compound & space group & method & result \\
\hline
Pb2ZnFeO6 & R3, rhombohedral & r2SCAN+U & magnitude of the Fe spin magnetic moment with spin-orbit coupling 3.90 μ_B \\
CuCoIrO6 & P-1, triclinic & r2SCAN+U & magnitude of the Cu spin magnetic moment with spin-orbit coupling 0.67 μ_B; magnitude of the Ir spin magnetic moment with spin-orbit coupling 0.48 μ_B \\